DFT results

Within DFT (r2SCAN), a 180° domain wall on the (100) plane of Pca2_1 HfO2 (-2% biaxial strain ⊥ polar axis, tetragonal motif kept, polar layers shifted half a cell) (remark: not checked against measurements; the saddle didn't converge) is found to have a domain-wall migration barrier for a one-step shift of the whole wall, with O staying in its cation tetrahedron of 8.7 mJ/m².
Within LDA on r2SCAN+rVV10 geometries, a 180° domain wall on the (010) plane of Pca2_1 Hf0.5Zr0.5O2 (with the tetragonal pattern kept and the polar layers in register, cations ordered in planes that alternate along b) (remark: not checked against measurements; may be far too low, as this method favours a form midway through the step) is found to have a domain-wall migration barrier for a one-step shift of the whole wall, with O staying in its cation tetrahedron of 39.5 mJ/m².